We ran hybrid DFT (HSE06) on CaB2C6 (space group Amm2) and found that its calculated band gap is 0.94 eV.

We ran hybrid DFT (HSE06) on V₂Mo₂O₁₁ (space group #166) and found that its calculated band gap is 1.76 eV.

When Sc6TcBi2 (space group P-62m) is calculated with DFT (r2SCAN), the calculated band gap is 0.00 eV.

We ran DFT (r2SCAN) on Sr₂Ag₅Al₅ (space group #47) and found that its calculated band gap is 0.00 eV.

When YTa₃N₆ (space group #11) is calculated with hybrid DFT (HSE06), the calculated band gap is 0.97 eV.

We ran hybrid DFT (HSE06) on ZnInAlSe₄ (space group #82) and found that its calculated band gap is 2.47 eV.

We ran G0W0 with spin-orbit coupling on Cs₂Te₂ (space group #55) and found that its calculated band gap is 2.49 eV.

When ordered Hg₀.₈Zn₀.₂Te (space group #160) is calculated with HSE06+D3 (remark: without spin-orbit coupling), the calculated band gap is 0.34 eV.

We ran hybrid DFT (HSE06) on Ba₅V₃O₁₃ (space group #176) and found that its calculated band gap is 3.34 eV.

When Bi₂GeO₅ (space group #62) is calculated with hybrid DFT (HSE06), the calculated band gap is 3.12 eV. Experimentally, Bi2GeO5 (orthorhombic, Cmc21) has an optical gap of 3.35 eV (powder, nanostructure, from absorption edge near 370 nm, nanosheet microflowers, UV-vis diffuse reflectance).

We ran DD-RSH-CAM with spin-orbit coupling on AgC₂O₂ (space group #14) and found that its calculated band gap is 3.69 eV.

When wurtzite MgSe is calculated with G0W0 with spin-orbit coupling, the calculated band gap is 4.51 eV. In experiments on MgSe (zinc blende, F-43m), the band gap is 4.05 eV (300 K).

When Ga2GeO5 (space group P-1) is calculated with DFT (r2SCAN), the calculated band gap is 3.44 eV.

We ran hybrid DFT (HSE06) on Y₂SiTe (space group #166) and found that its calculated band gap is 0.00 eV.

We ran hybrid DFT (HSE06) on Li4SrCa2Si2N6 (space group C2/m) and found that its calculated band gap is 3.39 eV.

We ran r2SCANh on SnMoO₂ (space group #12) and found that its calculated band gap is 0.00 eV.